Computed values

Compound	Case	Theory	Remark	C_Q (e²qQ/h) of ¹⁷O [MHz]	Quadrupolar asymmetry parameter η_Q
a-InGaZnO₄ at a low density of 4.75 g/cm³	O atom (bonded to 2 In and 1 Zn at 2.03 to 2.13 Å), quenched, defect-free, sample ID 5	DFT-r2SCAN	such values missed their lab check; a learned potential made the glass	4.00	0.55